K2TiBrCl5 in I4mm
functional: r2SCAN+rVV10
formation energy: -2.07 eV per atom